{"formula": "2H-MoSe2", "case": "Pt_Mo", "xc": "DD-RSH-CAM", "remark": "a charge may not be stable", "lowest stable charge [e]": -2}
{"formula": "Ge4 S1 Se3", "sg": "P-1", "case": "Si_S, an ordered alloy", "xc": "HSE06 hybrid DFT", "remark": "a further charge may be stable", "lowest stable charge [e]": -2}
{"formula": "MgAl2O4 spinel", "sg": "Fd-3m", "case": "interstitial Ar", "xc": "HSE06 hybrid DFT", "remark": "a lower state may be missing; the carriers may be the host's own; a further charge may be stable; this method missed its lab check", "lowest stable charge [e]": 0.00}
{"formula": "Al3 In1 P4", "sg": "P-43m", "case": "Cr_Al, an ordered alloy", "xc": "r²SCAN with HSE06 band edges", "remark": "a charge may not be stable; this method missed its lab check", "lowest stable charge [e]": -2}
{"formula": "zinc-blende BP", "sg": "F-43m", "case": "Rh_B", "xc": "r²SCAN with HSE06 band edges", "remark": "a charge may not be stable", "lowest stable charge [e]": -1}
{"formula": "InAl7N8", "sg": "Cm", "case": "Bi on Al's site, an ordered alloy, on the 2a site with 4 N neighbours at a mean 1.91 Å", "xc": "HSE06 hybrid DFT", "remark": "a charge may not be stable", "lowest stable charge [e]": -1}
{"formula": "Mg1 Se8 Zn7", "sg": "F-43m", "case": "Si_i, an ordered alloy", "xc": "HSE06 hybrid DFT", "remark": "a lower state may be missing; a further charge may be stable; this method missed its lab check", "lowest stable charge [e]": 0.00}
{"formula": "Mg1 Se2 Zn1", "sg": "P-4m2", "case": "P_Zn, an ordered alloy", "xc": "HSE06 hybrid DFT", "remark": "a charge may not be stable", "lowest stable charge [e]": -2}
{"formula": "hexagonal La2O3", "sg": "P-3m1", "case": "Fe_La", "xc": "r²SCAN with HSE06 band edges", "remark": "a further charge may be stable; a charge may not be stable; this method missed its lab check", "lowest stable charge [e]": -3}
{"formula": "Cd1 Mg3 Te4", "sg": "P-43m", "case": "Gd_Mg, an ordered alloy", "xc": "HSE06 hybrid DFT", "remark": "this method missed its lab check", "lowest stable charge [e]": -1}
{"formula": "1T-HfS2", "sg": "P-3m1", "case": "interstitial Ti", "xc": "r²SCAN+rVV10 with HSE06 band edges", "remark": "a lower state may be missing; a further charge may be stable", "lowest stable charge [e]": 0.00}
{"formula": "S3 Se1 Zn4", "sg": "P-43m", "case": "Sn_S, an ordered alloy", "xc": "r²SCAN with HSE06 band edges", "remark": "a further charge may be stable; a charge may not be stable", "lowest stable charge [e]": -2}